Computed values

According to rev-vdW-DF2//r²SCAN+rVV10, the etch step (*O)SiF3 + HF(g) → *OH + SiF4(g) (HF breaking the last Si-O back bond; once the site has reacted with 1 HF) on F/SiO2(0001) (α-quartz, F coverage 9.7 nm⁻²) (cell area 1.44 nm²) (remark: r2SCAN+rVV10 missed its lab check on barriers) has an energy barrier from the adsorbed reactants to the transition state of 1.04 eV, a transition-state energy relative to the separated reactants of 0.80 eV and a reverse barrier from the adsorbed products of 1.33 eV.
According to ωB97M-V/SMD//B3LYP-D4 with no outer waters, the aqueous conversion of [Zn(C5H5N)(H2O)5]²⁺ (octahedral, singlet, ligand bound by 1 ring N) to [Zn(C5H5N)(H2O)4]²⁺ (trigonal bipyramidal, singlet, ligand bound by 1 ring N) (balanced by liquid water; ligand, in any protonation state: pyridine) (remark: not checked against measurements) has a standard ΔG at 25 °C of 6.5 kJ mol⁻¹.
According to rev-vdW-DF2 with HSE06 band edges, a W_Al center in YAG (YAG) (space group Ia-3d, cubic) (at the 16a Wyckoff position, CN = 6 (O), d_avg = 1.92 Å, Δμi = 0 for all exchanged species, referenced to the pure elements) (remark: not checked against measurements) has a formation energy with the Fermi level at midgap of 4.28 eV and a thermodynamically stable charge state at EF = E_VBM + Eg/2 of 2 e.
At the r²SCAN + defect scattering theory level, a Ru_Al center in ruthenium aluminide (space group Pm-3m, cubic) (remark: not checked against measurements) shows a specific residual resistivity (dilute limit) of 6.11 μΩ cm per at.%.
According to r²SCAN+rVV10, the reaction OH* + H2 → H* + H2O on TiN(111) surface with a full O monolayer at bulk-continuation N sites, one in three O present as O-H (surface cell area 0.93 nm²) has a QTAIM charge of the reacting O atom at the transition state of -1.25 e.
At the ωB97M-V without VV10//ωB97X-D3(BJ) level, gaseous ZrF(OH)3 (name: fluorotrihydroxozirconium) (remark: not checked against measurements) shows a static electronic polarizability (αxx + αyy + αzz)/3 of 7.56 Å^3.
At the rev-vdW-DF2 level, the (102) surface of IrSi (space group Pnma) (outer planes as cut: Ir/Si/Ir/Si at depths of 0.0/0.6/0.9/1.0 Å, axes: 5.6 × 3.3 × 6.3 Å) (remark: not checked against measurements) shows a surface energy σ of 2.4 J m⁻².
At the ωB97M-V//ωB97X-D3(BJ) level, the gas-phase reaction ZrCl3(NSi2H6)⁻ → ZrCl2(NSi2H6) + Cl⁻ (remark: not checked against measurements) shows a 0 K dissociation energy of 2.84 eV.
According to optB88-vdW//r²SCAN+rVV10, MoO2Cl2 adsorbed on a full inhibitor layer of butylphosphonic acid (bound by BuPO3H2 + OH* → PC4H10O3* + H2O; 3.4 per nm²), less one molecule per cell, on model native oxide of Mo: a-MoO3, 4.1 OH nm⁻² (surface cell area 1.46 nm²) (remark: not checked against measurements; one patch of a glass that a learned potential made; the reference layer relaxed to a lower form) has an E_ads of the molecule (negative = bound) of -0.80 eV.
At the optB88-vdW//r²SCAN+rVV10 level, H2 adsorbed on AlN(0001), with NH2 on three in four of the top Al atoms and NH3 on the rest, carrying the product of N-H* + MoF6 → N-MoF5* + HF (1.00 nm² cell) (remark: not checked against measurements; the polar slab has an unscreened field; the precursor's own reaction is doubtful; the reference surface relaxed to a lower form) shows an E_ads of the molecule (negative = bound) of -0.11 eV.
According to r²SCAN, the (20-21)[1-210] symmetric tilt grain boundary in hcp Ti has a closest Ti-Ti approach of 2.66 Å.
At the r²SCAN + spin-orbit coupling level, orthorhombic molybdenum nickel boride (relaxed using the r2SCAN functional, a the shortest axis and c the longest) shows a Sharvin conductance per unit area through the (001) plane of 0.406 ×10¹⁵ S/m², a Sharvin conductance per unit area through the (100) plane of 0.401 ×10¹⁵ S/m², a Sharvin conductance per unit area through the (010) plane of 0.435 ×10¹⁵ S/m², a Sharvin conductance per unit area through the (110) plane of 0.426 ×10¹⁵ S/m², a Sharvin conductance per unit area through the (101) plane of 0.397 ×10¹⁵ S/m² and a Sharvin conductance per unit area through the (011) plane of 0.433 ×10¹⁵ S/m².